Simulation summary

zinc-blende GaAs in F-43m, Be on Ga's site, charge -1, atom: As with 1 Be at 2.30 Å and 3 Ga at 2.45 Å, 2.3 Å from the defect; PBEsol ΔSCF on r²SCAN geometries (remark: such values missed their lab check; one k-point can split like atoms by about 0.3 eV); ΔEB(As 3d) relative to the perfect crystal: -0.41 eV
cubic BAs, Si-Si pair (SiAs–SiB), charge 0, atom: As with 3 B at 2.06 Å and 1 Si at 2.28 Å, 2.3 Å from the defect; r²SCAN ΔSCF (remark: such values missed their lab check; one k-point can split like atoms by about 0.3 eV); ΔEB(As 3d) relative to the perfect crystal: 0.12 eV; initial-state As 3d binding-energy shift with respect to the pristine crystal: 0.15 eV; screening contribution to the As 3d binding-energy shift with respect to the pristine crystal: -0.03 eV